DFT results

InGaZnO<sub>4</sub> [P2/m], point defect Rh<sub>Ga</sub>, with its cations ordered, net spin 1 μB at charge +1 and 2 μB at charge 0 by DD-r2SCAN (remark: such values missed their lab check) -> full width at half maximum of the emission band at 0 K for electron capture at charge +1 0.55 eV, free-to-bound emission linewidth at 0 K (hole capture in charge state 0) 0.48 eV